{"compound": "4H-silicon carbide", "system": "interstitial H neighboring a P substitutional on C (H_i–P_C), 4H polytype, charge +1, spin 1/2, on the hexagonal site of C, about Cs symmetry, nucleus: Si with 4 C at 1.87 to 1.89 Å, 4.08 Å from the atom with the most spin, mean of 2 alike", "method": "r²SCAN on HSE06 geometries", "remark": "this charge is never the stable one", "Voronoi spin population of the atom [electrons]": 0.009}
{"compound": "gas-phase ZnS homolysis to Zn and S", "method": "CCSD(T)//ωB97X-D3(BJ)", "remark": "not checked against measurements", "0 K bond dissociation energy [eV]": 1.41}
{"compound": "the second intermediate in the aqueous cleavage of the Si-O bond of Si(OSiH3)2(OH)-OSiH3 (a cluster model of SiO2) by HF with H3O⁺", "system": "3 further explicit waters, etchant at 1 mol/L, its parts already together, associative path; at this point: adduct", "method": "ωB97M-V/SMD//B3LYP-D4", "bond order (Wiberg) of the Si–O linkage to the departing fragment": 0.32, "q_IAO(central Si) [e]": 1.94, "IAO charge q(O) of the leaving atom [e]": -0.83, "Wiberg bond index (WBI) for the new Si-F bond": 0.54}
{"compound": "bare Ru(0001)", "system": "reaction Si(OH)(OtBu)3 → C12H27O4Si* + H* (by O-H scission; Si(OH)(OtBu)3 = tris(tert-butoxy)(hydroxy)silane), 1.01 nm² cell", "method": "rev-vdW-DF2//r²SCAN+rVV10", "remark": "not checked against measurements", "ΔE_r for forming the adsorbed products from the non-interacting reactants, with the surface annealed [eV]": -2.23}
{"compound": "niobium arsenide (NbAs)", "space_group": "I41md, no. 109", "system": "freestanding NW (wire axis ∥ [110], D = 0.61 nm), 8-atom Nb4As4 repeat unit", "method": "PBEsol on rescaled r²SCAN geometries", "remark": "this method missed its lab check on elements' work functions; partly reconstructed from the ideal cut", "electron work function [eV]": 4.33}
{"compound": "β-gallium(III) oxide", "system": "C substitutional on O (C_O), charge +3, spin 1/2, on the O site with 3 Ga at a mean 1.91 Å, about C1 symmetry, nucleus: Ga with 3 O at 1.81 to 1.86 Å and 1 C at 2.01 Å, 2.01 Å from the atom with the most spin", "method": "PBEsol on HSE06 geometries", "remark": "this charge is never the stable one; the isotropic part lacks core polarization", "gallium-69 contact hyperfine constant [MHz]": 79.4, "⁶⁹Ga anisotropic hyperfine parameter b (A∥ = a + 2b) [MHz]": 15.2}
{"compound": "wurtzite AlN alloyed with Mg and V at 25% and 12.5% of the cation sites, respectively", "system": "zero external stress, random alloy modelled by one Al30Mg12V6N48 SQS, no domain walls", "method": "r²SCAN", "remark": "the same calculation in r2SCAN+rVV10 missed its lab check; the gap is narrow, which makes responses unsure", "piezoelectric coefficient d33 [pm/V]": 9.6, "piezoelectric coefficient d31 [pm/V]": -3.5, "piezoelectric coefficient d15 [pm/V]": -2.0, "effective thin-film piezoelectric constant d33,f, clamped in plane, along c [pm/V]": 6.52}
{"compound": "amorphous SiO2 with 4.1 OH per 100 Å² of surface", "system": "1,2-ethanedithiol adsorbed, 1.45 nm² supercell, gas pressure 10 Pa", "method": "transition-state theory on rev-vdW-DF2//r²SCAN+rVV10", "remark": "not checked against measurements; one patch of a glass that a learned potential made; the slab has a lower form", "log10(equilibrium coverage) of the molecularly adsorbed species at 250 °C, as a fraction of sites and with reactions neglected": -4.7}
{"compound": "HfO2/nitrided SiO2 bilayer on a (001)-oriented silicon substrate", "system": "O atom (bonded to 1 Si at 1.62 Å and 2 Hf at 2.11 to 2.31 Å; 0.2 Å into the amorphous SiO2 from the SiO2/HfO2 interface nearest the channel's lower face) in a stack", "method": "HSE06", "remark": "one small model of the interface", "IAO-derived net atomic charge q(O) in the ground state [e]": -0.86}
{"compound": "orthorhombic Pca2₁ HfO2", "system": "(111)-oriented film under 0% epitaxial (biaxial) strain, coherent switching by the shift-across (SA) path through Pbcm", "method": "r²SCAN+rVV10", "remark": "this method missed its lab check; real films switch at far lower fields", "intrinsic coercive field from max. dE/dP along the path, forward switching [MV/cm]": 17.7, "ideal coercive field from the steepest point of the switching energy profile, backward [MV/cm]": 17.7}
{"compound": "layer-ordered wurtzite AlN with Sc on 33.3% of cation sites, filling one basal plane after the next adjacent one", "system": "no applied stress or strain, modeled with an Al32Sc16N48 cell", "method": "HSE06", "c-axis longitudinal acoustic velocity with piezoelectric stiffening [km s⁻¹]": 9.39}
{"compound": "MnP-type tungsten phosphide", "system": "relaxed using the r2SCAN functional, b the shortest axis and c the longest", "method": "PBEsol + Boltzmann transport with a constant mean free path", "remark": "the same calculation in r2SCAN missed its lab check; so anisotropic that a polycrystal's value can lie far from the mean", "apparent charge-carrier density from the modulus of the mean Hall constant at 295 K [×10²² cm⁻³]": 2.63, "Hall mobility at 295 K normalized to a 1 nm mean free path [cm2/V·s]": 1.44}